First-principles data

Calculations on vacant O site near the junction of Si2N2O with the (001) surface of Si (layer: amorphous Si2N2O, distance from interface 2: 1.8 Å, bonded atoms: 2 Si) with HSE06 (remark: one site in one model; a lower state of another sort isn't counted; this method missed its lab check; includes rebonding) yield a mass-weighted atomic displacement on charge capture or emission, ΔQ (+1/0) of 11.7 amu^½ Å.

Calculations on a substitutional Ni atom in diamond cubic Si (M_tot = 0 μ_B at q = 0, M_tot = 1 μ_B at q = -1) with DD-r2SCAN (remark: the spin is unsure) yield a mass-weighted structural difference ΔQ = (Σ mi ΔR_i²)^½ between charge states 0 and -1 of 2.31 amu^½ Å and a maximum atomic displacement between charge states 0 and -1 of 0.14 angstrom.

With HSE06, we obtain for missing O atom near the interface of amorphous Al2O3 with amorphous InGaZnO4 (mixed Ga/In/Zn coordination (2/1/1), 6.6 Å inside a-InGaZnO4 from interface 2) (remark: one site in one model; the glass itself may hold the carrier; includes a wider rearrangement of the stack; not converged with the cell's size; a lower structure may be missing; this method missed its lab check; includes rebonding) a mass-weighted atomic displacement on charge capture or emission, ΔQ (+2/0) of 23.0 amu^½ Å.

Calculations on interstitial Ir in β-Si3N4 (M_tot = 1 μ_B at q = +2, M_tot = 2 μ_B at q = +1) with HSE06 yield a mass-weighted structural difference ΔQ = (Σ mi ΔR_i²)^½ between charge states +2 and +1 of 1.88 amu^½ Å and a maximum atomic displacement between charge states +2 and +1 of 0.21 angstrom.

With DD-r2SCAN, we obtain for interstitial Ru in corundum (Al2O3) (total magnetic moment 1 μB for q = +3 and 0 μB for q = +2, metastable configuration at q = +2) a mass-weighted structural difference ΔQ = (Σ mi ΔR_i²)^½ between charge states +3 and +2 of 1.00 amu^½ Å and a maximum atomic displacement between charge states +3 and +2 of 0.07 angstrom.

Calculations on Cu replacing Ga in wurtzite GaN (M_tot = 3 μ_B at q = +1, M_tot = 2 μ_B at q = 0) with HISS yield a mass-weighted structural difference ΔQ = (Σ mi ΔR_i²)^½ between charge states +1 and 0 of 2.47 amu^½ Å and a maximum atomic displacement between charge states +1 and 0 of 0.25 angstrom.

Calculations on Os replacing Hf in m-HfO2 (M_tot = 3 μ_B at q = +1, M_tot = 2 μ_B at q = 0) with r2SCAN yield a mass-weighted structural difference ΔQ = (Σ mi ΔR_i²)^½ between charge states +1 and 0 of 1.56 amu^½ Å and a maximum atomic displacement between charge states +1 and 0 of 0.13 angstrom.

With r2SCAN, we obtain for C replacing Si in quartz (SiO2) (P3221) (M_tot = 1 μ_B at q = -1, M_tot = 0 μ_B at q = -2) (remark: it has rearranged away from the named sites; one charge is never the lowest (negative U); the same atoms are lower as another defect) a mass-weighted structural difference ΔQ = (Σ mi ΔR_i²)^½ between charge states -1 and -2 of 4.08 amu^½ Å and a maximum atomic displacement between charge states -1 and -2 of 0.45 angstrom.